First-principles data

cubic Y2O3 (space group Ia-3), Fe on Y's site, on the Y site with 6 O neighbours at a mean 2.28 Å, net spin 5 μB at charge 0 and 4 μB at charge -1
functional: r2SCAN meta-GGA
remark: the host also self-traps holes; such values missed their lab check
luminescence band width at 0 K for capture of a hole by the defect with charge -1: 0.55 eV

diamond cubic Si (space group Fd-3m), Au on Si's site next to B on Si's site, net spin 2 μB at charge 0 and 3 μB at charge -1
functional: r2SCAN meta-GGA
remark: the spin is unsure; the pair isn't bound at some charges; such values missed their lab check
PL FWHM (0 K, electron capture, initial charge 0): 0.09 eV
luminescence band width at 0 K for capture of a hole by the defect with charge -1: 0.05 eV

wurtzite AlN (space group P63mc), Ca on Al's site next to a vacancy of N, net spin 0 μB at charge +2 and 1 μB at charge +1
functional: HISS
remark: such values missed their lab check
PL FWHM (0 K, electron capture, initial charge +2): 0.58 eV
luminescence band width at 0 K for capture of a hole by the defect with charge +1: 0.56 eV

4H-SiC (space group P63mc), Ge on Si's site next to a vacancy of Si, on the hexagonal site of Si and the hexagonal site of Si, net spin 2 μB at charge 0 and 3 μB at charge -1, in a metastable form at charge 0
functional: HSE06 hybrid DFT
remark: the same atoms are lower as another defect; may be a broken-symmetry spin state; the pair isn't bound at some charges; such values missed their lab check
PL FWHM (0 K, electron capture, initial charge 0): 0.32 eV
luminescence band width at 0 K for capture of a hole by the defect with charge -1: 0.32 eV